Calculated properties

With HISS, we obtain for Ga2Au2CaSr (space group P-3m1) (+1.5% uniaxial strain along [1-100], other dimensions held) a calculated band gap of 0.00 eV.
Calculations on BiMnSbO6 (space group P312) with r2SCAN meta-GGA yield a calculated band gap of 0.00 eV.
Calculations on CdBe4Te5 (space group I-4m2) (+1.6% uniaxial strain along [001], other dimensions held) with HISS (remark: doubtful: the k-points may have missed a band edge, or a crossing of bands) yield a calculated band gap of 2.79 eV.
Calculations on PdCaO3 (space group Cmcm) with HSE06 hybrid DFT yield a calculated band gap of 2.44 eV.